Calculated properties

(100) tetragonal As2CuU surface (P4/nmm, no. 129), 7.8 Å thick layer by PBEsol => N(E) within ~0.2 eV of EF 1.680 states/eV per atom, spin polarization around the Fermi energy 87.38 %, largest on-site spin moment 1.859 μB
tetragonal CaCo4Ge4La (P4/mmm, no. 123) by HSE06 => N(E) within ~0.2 eV of EF 0.373 states/eV per atom
HfZrV2S8 (C2/m), sheet, 1 layer by LDA => N(E) within ~0.2 eV of EF 0.612 states/eV per atom, spin polarization around the Fermi energy 86.24 %, largest on-site spin moment 0.933 μB
FePt5 (P4/mmm) by PBEsol => N(E) within ~0.2 eV of EF 1.343 states/eV per atom, spin polarization around the Fermi energy 6.34 %, largest on-site spin moment 2.932 μB
monoclinic Co2Ni4Pd3 (C2/m, no. 12) by r2SCAN => N(E) within ~0.2 eV of EF 0.887 states/eV per atom, spin polarization around the Fermi energy -73.62 %, largest on-site spin moment 2.120 μB
(101) tetragonal Mg5Ni surface (P4/mmm, no. 123), 9.0 Å thick layer by HSE06 (remark: doubtful) => N(E) within ~0.2 eV of EF 0.387 states/eV per atom
(10-10) hexagonal CdEuSn surface (P63mc, no. 186), 12.7 Å thick layer by PBEsol (remark: doubtful) => N(E) within ~0.2 eV of EF 2.026 states/eV per atom
(010) orthorhombic Al2HfIr surface (Cmcm, no. 63), 4.8 Å thick layer by PBEsol => N(E) within ~0.2 eV of EF 0.993 states/eV per atom
(10-11) rhombohedral In4PdPt2 surface (R-3m, no. 166), 10.8 Å thick layer by r2SCAN (remark: doubtful: the k-mesh, or the interpolation on it, may be too coarse) => N(E) within ~0.2 eV of EF 0.400 states/eV per atom
(110) tetragonal HfMoNiTi surface (P4mm, no. 99), 6.7 Å thick layer by PBEsol => N(E) within ~0.2 eV of EF 1.184 states/eV per atom
(001) cubic BaNiSn surface (P213, no. 198), 13.7 Å thick layer by r2SCAN => N(E) within ~0.2 eV of EF 0.445 states/eV per atom
(11-20) hexagonal B4HfZr surface (P6/mmm, no. 191), 4.7 Å thick layer by BEEF-vdW => N(E) within ~0.2 eV of EF 0.403 states/eV per atom
(10-10) trigonal BiCs2F6 surface (P-3m1, no. 164), 22.4 Å thick layer by LDA (remark: doubtful: the average over energy may be far from the value at the Fermi level itself, and can even change the other way) => N(E) within ~0.2 eV of EF 0.562 states/eV per atom
hexagonal Ni5Pd (P-62m, no. 189) by r2SCAN => N(E) within ~0.2 eV of EF 1.523 states/eV per atom, spin polarization around the Fermi energy -82.60 %, largest on-site spin moment 0.768 μB
(101) tetragonal FeHf4Si surface (P4/mcc, no. 124), 4.1 Å thick layer by r2SCAN => N(E) within ~0.2 eV of EF 0.952 states/eV per atom
Ca2ZnGa6 (C2/m), (110) surface, 10.1 Å film by r2SCAN+D3(BJ) => N(E) within ~0.2 eV of EF 0.340 states/eV per atom
B20 NiSi (P213) by LDA => N(E) within ~0.2 eV of EF 0.330 states/eV per atom
(100) B19 MoRh surface, 13.1 Å thick layer by vdW-DF3-opt2 => N(E) within ~0.2 eV of EF 0.829 states/eV per atom
AlAuTi, slab cut parallel to the (11-20) plane, roughly 11 Å in thickness, outermost Al sites occupied by Sn by r2SCAN (remark: doubtful) => N(E) within ~0.2 eV of EF 0.630 states/eV per atom, spin polarization around the Fermi energy -2.17 %, largest on-site spin moment 0.782 μB
(10-11) rhombohedral AgRh2Sn4 surface (R-3m, no. 166), 10.9 Å thick layer by PBEsol => N(E) within ~0.2 eV of EF 0.632 states/eV per atom
(100) tetragonal CoFeRh2 surface (I-4m2, no. 119), 5.5 Å thick layer by HSE06 => N(E) within ~0.2 eV of EF 0.429 states/eV per atom, spin polarization around the Fermi energy -43.78 %, largest on-site spin moment 3.555 μB
Pt2Au, (0001) film, about 14 Å thick ({111} on the underlying cubic axes), with Ir for the outermost Pt by r2SCAN => N(E) within ~0.2 eV of EF 1.521 states/eV per atom
MnCo (Pmma) by v2-sregTM => N(E) within ~0.2 eV of EF 0.890 states/eV per atom, mean Fermi velocity ⟨vF⟩ 2.968 10⁵ m/s
tetragonal Co5IrNi (I4mm, no. 107) by BEEF-vdW => N(E) within ~0.2 eV of EF 1.245 states/eV per atom, spin polarization around the Fermi energy -46.32 %, largest on-site spin moment 1.711 μB
(010) monoclinic AuSe5Y6 surface (C2/m, no. 12), 6.1 Å thick layer by HSE06 => N(E) within ~0.2 eV of EF 0.579 states/eV per atom
(0001) hexagonal CuPd3 surface (P63/mmc, no. 194), 11.1 Å thick layer by PBEsol => N(E) within ~0.2 eV of EF 1.255 states/eV per atom
hexagonal NV2Zn (P63/mmc, no. 194) by HSE06 => N(E) within ~0.2 eV of EF 0.484 states/eV per atom
(001) tetragonal Au4Sc surface (I4/m, no. 87), 4.0 Å thick layer by PBEsol => N(E) within ~0.2 eV of EF 0.509 states/eV per atom
(100) tetragonal MnNb2Si2 surface (P4/mbm, no. 127), 6.3 Å thick layer by HISS (remark: not the ground state) => N(E) within ~0.2 eV of EF 0.381 states/eV per atom, spin polarization around the Fermi energy -33.89 %, largest on-site spin moment 4.202 μB
orthorhombic Ge2Ni2Pd4Si (Amm2, no. 38) by HISS => N(E) within ~0.2 eV of EF 0.179 states/eV per atom
Mg3Hf3Zr (P63/m), (0001) surface, 7.4 Å film by PBEsol => N(E) within ~0.2 eV of EF 0.962 states/eV per atom
(101) tetragonal CoPdZr4 surface (P4/mcc, no. 124), 6.2 Å thick layer by PBEsol => N(E) within ~0.2 eV of EF 1.235 states/eV per atom